First-principles data

Within PBEsol, MoNi₃ (space group Pmmn) is found to have a DOS within ~0.2 eV of EF of 0.779 states/eV per atom.
Within PBE, Mn₂SSe (space group P6̄m2) (-2% uniaxial strain along [1-100]) is found to have a net spin moment of 0.00 μB/atom.
4H-CSi (at 8 GPa) was studied in PBEsol, where its computed band gap equals 2.12 eV. Experimentally, CSi (4H, P63mc) at ambient pressure has a band gap of 3.26 eV (below 5 K).
Within PBE, ZrTi2Zn2Sn2 (space group Fmmm) (on the lattice of ZrTi2Cd2Sn2) is found to have an average nearest-neighbour interatomic distance of 2.841 angstrom and an avg. NN distance at the Zn site (9 neighbors) of 2.900 angstrom.
Within PET-OMAD-S (machine-learned potential), InN₈Sc₇ (space group Cmmm) (remark: without LO-TO splitting) is found to have a highest optical phonon frequency at Γ of 630 cm⁻¹.
O₂Si (space group Cc) (at 6 GPa) was studied in PBE+D3(BJ) (remark: doubtful), where its harmonic mean of the directional hole effective masses equals 3.051 mₑ.
Al₂Ir (space group I4/mmm) was studied in r²SCAN+rVV10, where its formation energy equals -0.77 eV/atom.
Within PBEsol+U, Ba₂O₉SrTi₃ (space group P4mm) is found to have a conduction-band effective mass of 0.72 mₑ.